With RPBE ΔSCF on r²SCAN+rVV10 geometries, we obtain for an O atom (in C8H8O2Ru; bonded to C, and to 2 Mo of the surface) of reacted tricarbonyl(1,3-cyclohexadiene)ruthenium (split into C8H8O2Ru (on Mo and O) and CO (on Mo)) on 0.5 ML O(3-fold hollow)/Mo(110)-(2×1) (at a coverage of 0.89/nm²) (remark: not checked against measurements; other products may be lower) a core-level O 1s binding-energy shift (relative to O bonded to C in gaseous Ru(chd)(CO)3, after adding the adsorbate-free surface's work function) of -2.42 eV. With transition-state theory on r²SCAN+rVV10 (no better than guessing on published processes), we obtain for the initial uptake of HfCl4 after the inhibitor trimethoxy(propyl)silane (100 Pa; a layer with a one-molecule gap in each cell wherever it stays) on amorphous MoO3 surface (4.1 OH nm⁻²) representing the native oxide on Mo relative to the amorphous SiO2 surface (4.1 OH nm⁻²) (10 Pa precursor partial pressure) (remark: this method missed its lab check on sticking probabilities; first steps on ideal surfaces, not a film's selectivity; one patch of a glass that a learned potential made; the slab has a lower form; this approach missed its lab check on selectivity; uptake on oxidised Mo is rough) a log10(rate on oxidised Mo / rate on SiO2) at 150 °C of 0.0, a log10(rate on oxidised Mo / rate on SiO2) at 250 °C of -0.1 and a log10(rate on oxidised Mo / rate on SiO2) at 350 °C of -0.2. With LAK, we obtain for pyrite-type RhTe2 (r2SCAN-relaxed structure) a ⟨v_F⟩ of 4.93 ×10⁵ m/s. With r²SCAN+rVV10, we obtain for MeOH adsorbed on AlN(0001), with NH2 on three in four of the top Al atoms and NH3 on the rest (coverage 1.00 per nm², intact) (remark: the slab has an unscreened polarization field) a deformation energy of the surface of 0.06 eV, a distortion energy of the adsorbate, E_dist,ads of 0.01 eV, an E_int between the deformed adsorbate and surface of -0.50 eV, a non-local van der Waals contribution to the adsorption energy of -0.13 eV, a change in vibrational zero-point energy (ZPE) due to adsorption of 0.04 eV and a highest harmonic ν̃ of the adsorbate of 3357 cm^-1. Calculations on the reaction SiH3Me → SiH2Me* + H* (SiH3Me = methylsilane) on clean p(2×2)-reconstructed Ge(100) surface with asymmetric dimers (cell footprint 1.28 nm²) with rev-vdW-DF2//r²SCAN+rVV10 (remark: not checked against measurements) yield an adsorbed-product state energy with respect to the isolated reactants of -1.24 eV. With DFT-r2SCAN, we obtain for a W atom occupying a Zr lattice site (WZr) in monoclinic ZrO2 (total spin moment of 2 μB in the 0 charge state and 3 μB in the -1 charge state) a generalised configuration coordinate offset ΔQ between the 0 and -1 charge states of 3.59 amu^½ Å and a largest single-atom relaxation between charge states 0 and -1 of 0.33 Å. Calculations on Al on Ga's site next to a vacancy of Ga in InGaZnO4 (space group P2/m) (Ga and Zn ordered in rows, charge -2, spin 1/2, about Cs symmetry, nucleus: Al with 5 O at 1.81 to 1.91 Å, part of the defect, 1.83 Å from the atom with the most spin) with DFT-HSE06 (remark: the isotropic part lacks core polarization) yield a smallest-magnitude principal value of the ²⁷Al hyperfine tensor of -26.3 MHz, an aluminum-27 A-tensor principal value ranked second by magnitude of -29.0 MHz and a largest-magnitude principal component of A(²⁷Al) of -29.0 MHz. Calculations on the H-vacancy pair (H_i–V_Ga) in zinc-blende GaAs (space group F-43m) (charge -1, spin 1/2, about Cs symmetry, nucleus: As with 3 Ga at 2.43 to 2.46 Å, with the most spin, mean of 2 alike) with DFT-HSE06 (remark: probably depends on the cell's size; the isotropic part lacks core polarization; in a test radical the isotropic part was over 25% off the all-electron value) yield an isotropic hyperfine coupling to arsenic-75 of 323 MHz and a b(⁷⁵As) (anisotropic hf term, A∥ = a + 2b) of 87.7 MHz. Calculations on the gas-phase reaction Ru(CO)4(thf) → Ru(CO)3(thf) + CO (thf: tetrahydrofuran) with a collision-limit estimate on CCSD(T)//PBE0-D3(BJ) (remark: not checked against measurements) yield a maximum possible log10 k∞ at 200 °C, k∞ in s⁻¹ of 7.6, a maximum possible log10 k∞ at 300 °C, k∞ in s⁻¹ of 9.4 and a maximum possible log10 k∞ at 400 °C, k∞ in s⁻¹ of 10.6. Calculations on a free-standing (101) film of 5 cation layers cut from tetragonal (P42/nmc) HfO2 (indexed on a 3.6 × 3.6 × 5.2 Å cell, with 1 NH3 taken up on each face per 45 Å² cell) with r²SCAN+rVV10 (remark: not checked against measurements; it may have no barrier to the lower form; only metastable) yield a surface stress σ_s parallel to the 7.13 Å side of the cell (+ tensile, − compressive) of 2.78 N/m, a surface stress σ_s perpendicular to the 7.13 Å cell vector (negative if compressive) of 2.37 N/m and a magnitude of the surface shear stress along the 7.13 Å cell edge of 2.02 N/m. Calculations on an In atom (bonded to 6 O at 2.06 to 2.57 Å) in amorphous In2O3 (defect-free, quenched sample 3) with r²SCAN with semicore states (remark: such values missed their lab check, which had only other elements; a learned potential made the glass) yield a quadrupole coupling constant C_Q of ¹¹⁵In of -323 MHz. Calculations on a Cl atom (bonded to Ti of the surface) of reacted MoO2Cl2 (split into ClMoO2 (on Si and Ti) and Cl (on Ti)) on clean C54-TiSi2(001) (at a coverage of 0.64/nm²) with r²SCAN on r²SCAN+rVV10 geometries (remark: the thin slab distorts; the surface is metastable, as it has a lower form; other products may be lower) yield a net Bader charge of the chlorine atom in the ground state of -0.65 e, a net Bader charge of the core-ionized chlorine atom, core-hole charge included of -0.02 e and a Bader electron gain ΔN of the adsorbate in response to core ionization (overestimates the transferred charge) of 0.45. Calculations on CH3C(N)NC(CH2)CO adsorbed on Cu(111) with optB88-vdW//rev-vdW-DF2 (remark: the same calculation in rev-vdW-DF2 missed its lab check) yield a formation energy relative to CH4(g), H2O(g), NH3(g) and H2(g) of 8.05 eV. Calculations on the reaction O-H* + HfCp2Cl2 → O-Hf(C5H5)Cl2* + CpH (HfCp2Cl2 = dichlorobis(cyclopentadienyl)hafnium) on OH-terminated a-WO3 (4.1 OH/nm²) as a model for tungsten native oxide (cell footprint 1.46 nm²) with rev-vdW-DF2//r²SCAN+rVV10 (remark: r2SCAN+rVV10 missed its lab check on barriers; a lower path may exist; one patch of a glass that a learned potential made) yield an E_a from the adsorbed state of 1.25 eV and a ΔE‡ relative to the separated reactants of 0.36 eV. Calculations on an adlayer of PF3 on Al/Rh-terminated RhAl(110) (1.01 nm² cell) with rev-vdW-DF2 (remark: not checked against measurements) yield an average binding energy per adsorbate at 1.0 per nm², with negative meaning bound of -1.74 eV, an average binding energy per adsorbate at 2.0 per nm², with negative meaning bound of -1.74 eV, an average binding energy per adsorbate at 3.0 per nm², with negative meaning bound of -1.76 eV, an average binding energy per adsorbate at 4.0 per nm², with negative meaning bound of -1.77 eV, an average binding energy per adsorbate at 4.9 per nm², with negative meaning bound of -1.51 eV and an average binding energy per adsorbate at 5.9 per nm², with negative meaning bound of -1.20 eV. Calculations on the gas-phase dissociative electron attachment e⁻ + (SiMe2OMe)2O → CH3OSi(CH3)2OSi(CH3)2OCH2⁻ (rearranged) + H (parent molecule: 1,3-dimethoxytetramethyldisiloxane) with ωB97M-V//ωB97X-D3(BJ) (remark: not checked against measurements) yield a thermochemical reaction threshold ΔE(0 K) of 2.54 eV.